Computed values

[HSE06 (partly with r2SCAN force constants) + T-matrix and Boltzmann transport] cubic diamond (C), substitutional F impurity (FC), neutral charge state with 1 unpaired electron (remark: the same calculation in r2SCAN missed its lab check; leaves out scattering by the defect's spin or reorientation; from a small supercell, whose images affect the defect strongly): lattice thermal conductivity at 300 K (1e17 defects/cm³) = 2600 W/(m K), lattice thermal conductivity at 300 K (1e18 defects/cm³) = 2440 W/(m K), lattice thermal conductivity at 300 K (1e19 defects/cm³) = 1710 W/(m K), lattice thermal conductivity at 300 K (1e20 defects/cm³) = 723 W/(m K), lattice thermal conductivity at 300 K (1e21 defects/cm³) = 264 W/(m K)
[PBEsol (partly with r2SCAN force constants) + T-matrix and Boltzmann transport] β-SiC, Fe-for-C substitution (FeC), q = +2, spin moment 2 μB, Fe relaxed off-site into an interstitial-vacancy-like configuration, without phonon-carrier scattering (remark: the same calculation in r2SCAN missed its lab check on dopants that give free carriers; the defect's scattering is probably a little low; leaves out scattering by the defect's spin or reorientation; may not be converged in the phonon mesh; rough, as it's largely extrapolated to long waves; from a small supercell, whose images affect the defect strongly; rough, as it relaxed to another structure than r2SCAN's; that move may be an artifact of one k-point; rough, as its distortion may be an artifact of one k-point; sensitive to a small gap between the defect's levels): lattice thermal conductivity at 300 K (1e21 defects/cm³) = 52.0 W/(m K)
[r2SCAN + T-matrix and Boltzmann transport] wurtzite BeO (P63mc, hexagonal), F interstitial (F_i), -1 charge state, 1 × 10²⁰ defects per cm³, excluding scattering by free carriers, isotropic average (remark: this method missed its lab check on dopants that give free carriers; the defect's scattering is probably a little low): lattice thermal conductivity at 300 K (free paths limited by boundaries to 20 nm) = 37.5 W/(m K), lattice thermal conductivity at 300 K (free paths limited by boundaries to 100 nm) = 70.7 W/(m K), lattice thermal conductivity at 300 K (free paths limited by boundaries to 1000 nm) = 108 W/(m K)
[HSE06 (partly with r2SCAN force constants) + T-matrix and Boltzmann transport] ZnO, Sn-for-Zn substitution (SnZn), 1×10²⁰ cm⁻³ of defects in the +2 charge state, neglecting phonon-carrier scattering (remark: the same calculation in r2SCAN missed its lab check on dopants that give free carriers; the defect's scattering is probably a little low; the change in the bonds probably reaches beyond the atoms calculated): lattice thermal conductivity at 300 K (perpendicular to c) = 38.3 W/(m K), lattice thermal conductivity at 300 K (along c) = 36.7 W/(m K)
[PBEsol (partly with r2SCAN force constants) + T-matrix and Boltzmann transport] rhombohedral GaInZnO4 (R3m, rhombohedral), V_O, direction-averaged, ordered crystal model, O site in a 1 Zn/3 In coordination shell, defect charge q = +2, phonon-electron scattering omitted (remark: the same calculation in r2SCAN missed its lab check on dopants that give free carriers; the defect's scattering is probably a little low; the real, disordered material conducts heat much less well; a lower structure may have been missed; this charge state may not be the stable one): lattice thermal conductivity at 300 K (1e17 defects/cm³) = 23.2 W/(m K), lattice thermal conductivity at 300 K (1e18 defects/cm³) = 23.2 W/(m K), lattice thermal conductivity at 300 K (1e19 defects/cm³) = 22.5 W/(m K), lattice thermal conductivity at 300 K (1e20 defects/cm³) = 18.9 W/(m K), lattice thermal conductivity at 300 K (1e21 defects/cm³) = 10.9 W/(m K)
[PBEsol (partly with r2SCAN force constants) + T-matrix and Boltzmann transport] α-Al2O3 (R-3c, rhombohedral), Be-for-Al substitution (BeAl), defect charge +3, Be in a relaxed off-site position, scattering by free carriers excluded, 1e20 defects per cm³, mean over crystal directions (remark: the same calculation in r2SCAN missed its lab check on dopants that give free carriers; the defect's scattering is probably a little low): lattice thermal conductivity at 300 K (with only the defect's force-constant change) = 26.2 W/(m K)
[PBEsol (partly with r2SCAN force constants) + T-matrix and Boltzmann transport] wurtzite AlN (P63mc), H on N's site, neutral, H relaxed off the site, like an interstitial beside a vacancy, averaged over directions (remark: the same calculation in r2SCAN missed its lab check): lattice thermal conductivity at 300 K (1e17 defects/cm³) = 312 W/(m K), lattice thermal conductivity at 300 K (1e18 defects/cm³) = 304 W/(m K), lattice thermal conductivity at 300 K (1e19 defects/cm³) = 253 W/(m K), lattice thermal conductivity at 300 K (1e20 defects/cm³) = 126 W/(m K), lattice thermal conductivity at 300 K (1e21 defects/cm³) = 39.7 W/(m K)
[PBEsol (partly with r2SCAN force constants) + T-matrix and Boltzmann transport] baddeleyite (ZrO2), V_O, fourfold-coordinated O site, charge state +2, free-carrier scattering neglected, defect concentration 1 × 10²⁰ cm⁻³, a < b < c (remark: the same calculation in r2SCAN missed its lab check on dopants that give free carriers; the defect's scattering is probably a little low; the host's anharmonic force constants fit less well than usual; a lower structure may have been missed; this charge state may not be the stable one): lattice thermal conductivity at 300 K (along a) = 8.79 W/(m K), lattice thermal conductivity at 300 K (along b) = 10.2 W/(m K), lattice thermal conductivity at 300 K (perpendicular to a and b) = 7.82 W/(m K)
[HSE06 (partly with r2SCAN force constants) + T-matrix and Boltzmann transport] GaP, H-for-P substitution (HP), 1E20 defects/cm3 of charge +2, H relaxes away from the ideal site, phonon scattering by carriers not included (remark: the same calculation in r2SCAN missed its lab check on dopants that give free carriers; the defect's scattering is probably a little low; rough, as an atom is too loosely held to be harmonic): lattice thermal conductivity at 300 K (free paths limited by boundaries to 20 nm) = 5.52 W/(m K), lattice thermal conductivity at 300 K (free paths limited by boundaries to 100 nm) = 9.55 W/(m K), lattice thermal conductivity at 300 K (free paths limited by boundaries to 1000 nm) = 14.1 W/(m K)
[PBEsol (partly with r2SCAN force constants) + T-matrix and Boltzmann transport] MgO, N interstitial (N_i), defect charge -1, carrier-phonon scattering not included (remark: the same calculation in r2SCAN missed its lab check on dopants that give free carriers; the defect's scattering is probably a little low; rough, as an atom is too loosely held to be harmonic): lattice thermal conductivity at 300 K (1e17 defects/cm³) = 54.2 W/(m K), lattice thermal conductivity at 300 K (1e18 defects/cm³) = 53.6 W/(m K), lattice thermal conductivity at 300 K (1e19 defects/cm³) = 49.4 W/(m K), lattice thermal conductivity at 300 K (1e20 defects/cm³) = 32.5 W/(m K), lattice thermal conductivity at 300 K (1e21 defects/cm³) = 9.76 W/(m K)
[r2SCAN + T-matrix and Boltzmann transport] alpha-Ga2O3 (R-3c), interstitial H, charge +1, no free-carrier scattering, averaged over directions (remark: this method missed its lab check on dopants that give free carriers; the defect's scattering is probably a little low): lattice thermal conductivity at 300 K (1e17 defects/cm³) = 16.3 W/(m K), lattice thermal conductivity at 300 K (1e18 defects/cm³) = 16.3 W/(m K), lattice thermal conductivity at 300 K (1e19 defects/cm³) = 16.2 W/(m K), lattice thermal conductivity at 300 K (1e20 defects/cm³) = 15.3 W/(m K), lattice thermal conductivity at 300 K (1e21 defects/cm³) = 11.2 W/(m K)
[PBEsol (partly with r2SCAN force constants) + T-matrix and Boltzmann transport] beta-Si3N4 (P63/m), Sb on Si's site, charge +1, no free-carrier scattering, averaged over directions (remark: the same calculation in r2SCAN missed its lab check on dopants that give free carriers; the defect's scattering is probably a little low; may not be converged in the phonon mesh; this method makes the pure crystal's conductivity far too high): lattice thermal conductivity at 300 K (1e17 defects/cm³) = 162 W/(m K), lattice thermal conductivity at 300 K (1e18 defects/cm³) = 156 W/(m K), lattice thermal conductivity at 300 K (1e19 defects/cm³) = 123 W/(m K), lattice thermal conductivity at 300 K (1e20 defects/cm³) = 59.8 W/(m K)
[r2SCAN + T-matrix and Boltzmann transport] zinc-blende AlAs (F-43m), vacancy on As's site, charge +1, no free-carrier scattering (remark: this method missed its lab check on dopants that give free carriers; the defect's scattering is probably a little low; a lower structure may have been missed; this charge state may not be the stable one; rough, as an atom is too loosely held to be harmonic): lattice thermal conductivity at 300 K (1e17 defects/cm³) = 99.1 W/(m K), lattice thermal conductivity at 300 K (1e18 defects/cm³) = 90.2 W/(m K), lattice thermal conductivity at 300 K (1e19 defects/cm³) = 58.8 W/(m K), lattice thermal conductivity at 300 K (1e20 defects/cm³) = 21.1 W/(m K), lattice thermal conductivity at 300 K (1e21 defects/cm³) = 5.97 W/(m K)
[HSE06 (partly with r2SCAN force constants) + T-matrix and Boltzmann transport] AlSb (F-43m), In on Al's site, neutral, 1e20 defects/cm³ (remark: the same calculation in r2SCAN missed its lab check): lattice thermal conductivity at 300 K (with only the defect's mass change) = 37.8 W/(m K), lattice thermal conductivity at 300 K (with only the defect's force-constant change) = 56.6 W/(m K)
[r2SCAN + T-matrix and Boltzmann transport] GaAs, Cu-for-Ga substitution (CuGa), 1×10²⁰ cm⁻³ of defects in the -2 charge state, neglecting phonon-carrier scattering (remark: this method missed its lab check on dopants that give free carriers; the defect's scattering is probably a little low; the change in the bonds probably reaches beyond the atoms calculated): lattice thermal conductivity at 300 K (free paths limited by boundaries to 20 nm) = 6.28 W/(m K), lattice thermal conductivity at 300 K (free paths limited by boundaries to 100 nm) = 13.6 W/(m K), lattice thermal conductivity at 300 K (free paths limited by boundaries to 1000 nm) = 25.2 W/(m K)
[HSE06 (partly with r2SCAN force constants) + T-matrix and Boltzmann transport] zinc-blende BP (F-43m), F on P's site, neutral, F relaxed off the site (remark: the same calculation in r2SCAN missed its lab check; from a small supercell, whose images affect the defect strongly): lattice thermal conductivity at 300 K (1e17 defects/cm³) = 529 W/(m K), lattice thermal conductivity at 300 K (1e18 defects/cm³) = 492 W/(m K), lattice thermal conductivity at 300 K (1e19 defects/cm³) = 347 W/(m K), lattice thermal conductivity at 300 K (1e20 defects/cm³) = 142 W/(m K), lattice thermal conductivity at 300 K (1e21 defects/cm³) = 47.7 W/(m K)